tetragonal GaMnAg2S4 in I-4
functional: r2SCAN
elastic shear modulus: 13.8 GPa
Young modulus: 38.7 GPa
negative ratio of transverse to axial strain: 0.40
density ρ: 4.50 g cm⁻³
B: 65.4 GPa
Ranganathan–Ostoja-Starzewski anisotropy index: 1.3

orthorhombic Au2K8OSe in Cmmm
functional: r2SCAN
formation energy: -0.66 eV atom⁻¹